{"formula": "C15H15N5O3Zn", "sg": "P-1, no. 2", "xc": "r2SCAN+rVV10 shifted to the HSE06 gap", "optical absorption edge at 1 μm⁻¹ (direct transitions only) [eV]": 3.46, "calculated E_onset − Eg [eV]": 0.04, "optical absorption edge at 10 μm⁻¹ (direct transitions only) [eV]": 3.49, "direct contribution to the absorption coefficient at 589 nm [per μm]": 0.00, "ideal solar cell efficiency η (thickness L = 0.5 μm, direct absorption) [%]": 1.2}
{"formula": "C9H12N6OS", "sg": "P-1", "xc": "r2SCAN+rVV10 shifted to the HSE06 gap", "optical absorption edge at 1 μm⁻¹ (direct transitions only) [eV]": 4.29, "calculated E_onset − Eg [eV]": 0.03, "optical absorption edge at 10 μm⁻¹ (direct transitions only) [eV]": 4.33, "direct contribution to the absorption coefficient at 589 nm [per μm]": 0.00, "ideal solar cell efficiency η (thickness L = 0.5 μm, direct absorption) [%]": 0.0}
{"formula": "Cs2SrH2F2", "sg": "I4/mmm", "xc": "r2SCAN+rVV10 shifted to the HSE06 gap", "optical absorption edge at 1 μm⁻¹ (direct transitions only) [eV]": 4.81, "calculated E_onset − Eg [eV]": 0.16, "optical absorption edge at 10 μm⁻¹ (direct transitions only) [eV]": 5.53, "direct contribution to the absorption coefficient at 589 nm [per μm]": 0.00, "ideal solar cell efficiency η (thickness L = 0.5 μm, direct absorption) [%]": 0.0}
{"formula": "C18H19NO", "sg": "P-1, no. 2", "xc": "r2SCAN+rVV10 shifted to the HSE06 gap", "optical absorption edge at 1 μm⁻¹ (direct transitions only) [eV]": 4.19, "calculated E_onset − Eg [eV]": 0.10, "optical absorption edge at 10 μm⁻¹ (direct transitions only) [eV]": 4.24, "direct contribution to the absorption coefficient at 589 nm [per μm]": 0.00, "ideal solar cell efficiency η (thickness L = 0.5 μm, direct absorption) [%]": 0.0}
{"formula": "Bi2O2(SO3)", "sg": "P1", "xc": "r2SCAN shifted to the HSE06 gap", "optical absorption edge at 1 μm⁻¹ (direct transitions only) [eV]": 3.82, "calculated E_onset − Eg [eV]": 0.61, "optical absorption edge at 10 μm⁻¹ (direct transitions only) [eV]": 4.36, "direct contribution to the absorption coefficient at 589 nm [per μm]": 0.00, "ideal solar cell efficiency η (thickness L = 0.5 μm, direct absorption) [%]": 0.2}
{"formula": "YUO4", "sg": "R-3m", "xc": "r2SCAN+U shifted to the HSE06 gap", "optical absorption edge at 1 μm⁻¹ (direct transitions only) [eV]": 2.95, "calculated E_onset − Eg [eV]": 0.24, "optical absorption edge at 10 μm⁻¹ (direct transitions only) [eV]": 4.91, "direct contribution to the absorption coefficient at 589 nm [per μm]": 0.00, "ideal solar cell efficiency η (thickness L = 0.5 μm, direct absorption) [%]": 4.6}
{"formula": "Cr2 Mn1 O8", "sg": "P-3, no. 147", "xc": "r2SCAN+U+rVV10 shifted to the HSE06 gap", "optical absorption edge at 1 μm⁻¹ (direct transitions only) [eV]": 2.92, "calculated E_onset − Eg [eV]": 0.12, "optical absorption edge at 10 μm⁻¹ (direct transitions only) [eV]": 3.16, "direct contribution to the absorption coefficient at 589 nm [per μm]": 0.00, "ideal solar cell efficiency η (thickness L = 0.5 μm, direct absorption) [%]": 5.3}
{"formula": "Ac1 H8 K1 Zn2", "sg": "P-3, no. 147", "xc": "r2SCAN shifted to the HSE06 gap", "optical absorption edge at 1 μm⁻¹ (direct transitions only) [eV]": 4.18, "calculated E_onset − Eg [eV]": 0.01, "optical absorption edge at 10 μm⁻¹ (direct transitions only) [eV]": 4.32, "direct contribution to the absorption coefficient at 589 nm [per μm]": 0.00, "ideal solar cell efficiency η (thickness L = 0.5 μm, direct absorption) [%]": 0.0}
{"formula": "Ca1 Np1 O8 P2", "sg": "C2, no. 5", "xc": "r2SCAN shifted to the HSE06 gap", "optical absorption edge at 1 μm⁻¹ (direct transitions only) [eV]": 3.63, "calculated E_onset − Eg [eV]": 0.11, "optical absorption edge at 10 μm⁻¹ (direct transitions only) [eV]": 5.12, "direct contribution to the absorption coefficient at 589 nm [per μm]": 0.00, "ideal solar cell efficiency η (thickness L = 0.5 μm, direct absorption) [%]": 0.9}
{"formula": "Ac2 K3 Pm1 S6", "sg": "C2/m, no. 12", "xc": "r2SCAN+rVV10 shifted to the HSE06 gap", "remark": "4f levels left out", "optical absorption edge at 1 μm⁻¹ (direct transitions only) [eV]": 3.74, "calculated E_onset − Eg [eV]": 0.22, "optical absorption edge at 10 μm⁻¹ (direct transitions only) [eV]": 3.90, "direct contribution to the absorption coefficient at 589 nm [per μm]": 0.00, "ideal solar cell efficiency η (thickness L = 0.5 μm, direct absorption) [%]": 0.5}
{"formula": "LiY(BH4)4", "sg": "P-42m", "xc": "r2SCAN+rVV10 shifted to the HSE06 gap", "optical absorption edge at 1 μm⁻¹ (direct transitions only) [eV]": 7.25, "calculated E_onset − Eg [eV]": 0.31, "optical absorption edge at 10 μm⁻¹ (direct transitions only) [eV]": 7.43, "direct contribution to the absorption coefficient at 589 nm [per μm]": 0.00, "ideal solar cell efficiency η (thickness L = 0.5 μm, direct absorption) [%]": 0.0}
{"formula": "RbPbMnBr5", "sg": "C2/c", "xc": "r2SCAN+U+rVV10 shifted to the HSE06 gap", "optical absorption edge at 1 μm⁻¹ (direct transitions only) [eV]": 4.13, "calculated E_onset − Eg [eV]": 0.13, "optical absorption edge at 10 μm⁻¹ (direct transitions only) [eV]": 4.43, "direct contribution to the absorption coefficient at 589 nm [per μm]": 0.00, "ideal solar cell efficiency η (thickness L = 0.5 μm, direct absorption) [%]": 0.0}
{"formula": "O7 Si2 Tb1 Tm1", "sg": "C2, no. 5", "xc": "r2SCAN shifted to the HSE06 gap", "remark": "4f levels left out", "optical absorption edge at 1 μm⁻¹ (direct transitions only) [eV]": 7.25, "calculated E_onset − Eg [eV]": 0.70, "optical absorption edge at 10 μm⁻¹ (direct transitions only) [eV]": 7.80, "direct contribution to the absorption coefficient at 589 nm [per μm]": 0.00, "ideal solar cell efficiency η (thickness L = 0.5 μm, direct absorption) [%]": 0.0}
{"formula": "O8 P2 Pb1 Ti1", "sg": "C2/c, no. 15", "xc": "r2SCAN shifted to the HSE06 gap", "optical absorption edge at 1 μm⁻¹ (direct transitions only) [eV]": 4.37, "calculated E_onset − Eg [eV]": 0.12, "optical absorption edge at 10 μm⁻¹ (direct transitions only) [eV]": 4.65, "direct contribution to the absorption coefficient at 589 nm [per μm]": 0.00, "ideal solar cell efficiency η (thickness L = 0.5 μm, direct absorption) [%]": 0.0}
{"formula": "K3 Np2 O9 Sc1", "sg": "P-3m1, no. 164", "xc": "r2SCAN shifted to the HSE06 gap", "optical absorption edge at 1 μm⁻¹ (direct transitions only) [eV]": 4.05, "calculated E_onset − Eg [eV]": 0.56, "optical absorption edge at 10 μm⁻¹ (direct transitions only) [eV]": 4.13, "direct contribution to the absorption coefficient at 589 nm [per μm]": 0.00, "ideal solar cell efficiency η (thickness L = 0.5 μm, direct absorption) [%]": 0.0}
{"formula": "rhombohedral perovskite HgTiO3", "sg": "R-3c, no. 167", "xc": "r2SCAN shifted to the HSE06 gap", "optical absorption edge at 1 μm⁻¹ (direct transitions only) [eV]": 3.32, "calculated E_onset − Eg [eV]": 0.52, "optical absorption edge at 10 μm⁻¹ (direct transitions only) [eV]": 3.63, "direct contribution to the absorption coefficient at 589 nm [per μm]": 0.00, "ideal solar cell efficiency η (thickness L = 0.5 μm, direct absorption) [%]": 1.9}
{"formula": "Bi2 In1 O6 Sc1", "sg": "R3, no. 146", "xc": "r2SCAN shifted to the HSE06 gap + SOC", "optical absorption edge at 1 μm⁻¹ (direct transitions only) [eV]": 3.97, "calculated E_onset − Eg [eV]": 0.21, "optical absorption edge at 10 μm⁻¹ (direct transitions only) [eV]": 4.01, "direct contribution to the absorption coefficient at 589 nm [per μm]": 0.00, "ideal solar cell efficiency η (thickness L = 0.5 μm, direct absorption) [%]": 0.0}
{"formula": "Al6(BO3)5F3", "sg": "P63/m", "xc": "r2SCAN shifted to the HSE06 gap", "optical absorption edge at 1 μm⁻¹ (direct transitions only) [eV]": 8.69, "calculated E_onset − Eg [eV]": 0.47, "optical absorption edge at 10 μm⁻¹ (direct transitions only) [eV]": 9.23, "direct contribution to the absorption coefficient at 589 nm [per μm]": 0.00, "ideal solar cell efficiency η (thickness L = 0.5 μm, direct absorption) [%]": 0.0}
{"formula": "Cr2 O9 P2 Zn1", "sg": "Pnma, no. 62", "xc": "r2SCAN+U shifted to the HSE06 gap", "optical absorption edge at 1 μm⁻¹ (direct transitions only) [eV]": 4.37, "calculated E_onset − Eg [eV]": 0.43, "optical absorption edge at 10 μm⁻¹ (direct transitions only) [eV]": 4.77, "direct contribution to the absorption coefficient at 589 nm [per μm]": 0.00, "ideal solar cell efficiency η (thickness L = 0.5 μm, direct absorption) [%]": 0.0}
{"formula": "C10H7ClN4O7", "sg": "P-1, no. 2", "xc": "r2SCAN+rVV10 shifted to the HSE06 gap", "optical absorption edge at 1 μm⁻¹ (direct transitions only) [eV]": 3.77, "calculated E_onset − Eg [eV]": 0.05, "optical absorption edge at 10 μm⁻¹ (direct transitions only) [eV]": 3.77, "direct contribution to the absorption coefficient at 589 nm [per μm]": 0.00, "ideal solar cell efficiency η (thickness L = 0.5 μm, direct absorption) [%]": 0.3}
{"formula": "Ba1 F6 Mo1 Na1", "sg": "P312, no. 149", "xc": "r2SCAN+U shifted to the HSE06 gap", "optical absorption edge at 1 μm⁻¹ (direct transitions only) [eV]": 6.45, "calculated E_onset − Eg [eV]": 2.05, "optical absorption edge at 10 μm⁻¹ (direct transitions only) [eV]": 8.43, "direct contribution to the absorption coefficient at 589 nm [per μm]": 0.00, "ideal solar cell efficiency η (thickness L = 0.5 μm, direct absorption) [%]": 0.0}
{"formula": "C5H4N2O5Pb", "sg": "P21/c, no. 14", "xc": "r2SCAN+rVV10 shifted to the HSE06 gap", "optical absorption edge at 1 μm⁻¹ (direct transitions only) [eV]": 3.94, "calculated E_onset − Eg [eV]": 0.10, "optical absorption edge at 10 μm⁻¹ (direct transitions only) [eV]": 4.19, "direct contribution to the absorption coefficient at 589 nm [per μm]": 0.00, "ideal solar cell efficiency η (thickness L = 0.5 μm, direct absorption) [%]": 0.1}
{"formula": "C13H13AgN4O3S", "sg": "P-1, no. 2", "xc": "r2SCAN+rVV10 shifted to the HSE06 gap", "optical absorption edge at 1 μm⁻¹ (direct transitions only) [eV]": 3.00, "calculated E_onset − Eg [eV]": 0.05, "optical absorption edge at 10 μm⁻¹ (direct transitions only) [eV]": 3.70, "direct contribution to the absorption coefficient at 589 nm [per μm]": 0.00, "ideal solar cell efficiency η (thickness L = 0.5 μm, direct absorption) [%]": 2.5}
{"formula": "C6H14N8O10S", "sg": "C2/c", "xc": "r2SCAN+rVV10 shifted to the HSE06 gap", "optical absorption edge at 1 μm⁻¹ (direct transitions only) [eV]": 4.52, "calculated E_onset − Eg [eV]": 0.14, "optical absorption edge at 10 μm⁻¹ (direct transitions only) [eV]": 4.53, "direct contribution to the absorption coefficient at 589 nm [per μm]": 0.00, "ideal solar cell efficiency η (thickness L = 0.5 μm, direct absorption) [%]": 0.0}